formula, symmetry, case, theory, remark, result
4H-SiC, -, "vanadium-for-Si substitution complexed with a native C interstitial, 4H polytype, charge +1, spin 1, on the quasi-cubic site of Si, about C3v symmetry, nucleus: C with 4 Si at 1.85 to 1.89 Å, 3.89 Å from the atom with the most spin, mean of 6 alike", r2SCAN on HSE06 geometries, the ground state is unsure; in a test radical the isotropic part was over 25% off the all-electron value, isotropic ¹³C hyperfine coupling a 4.26 MHz; axial ¹³C hyperfine coupling b (A∥ = a + 2b) 0.82 MHz
C, Fd-3m, "Mg on C's site next to S on C's site, charge -1, spin 1/2, about Cs symmetry, nucleus: C with 4 C at 1.47 to 1.57 Å, 2.89 Å from the atom with the most spin, mean of 2 alike", DFT-HSE06, this charge is never the stable one; probably depends on the cell's size, isotropic ¹³C hyperfine coupling a 31.6 MHz; axial ¹³C hyperfine coupling b (A∥ = a + 2b) 0.58 MHz; net spin on the atom (in its Voronoi cell) 0.007 electrons; net s spin on the atom (in its PAW sphere) 0.004 electrons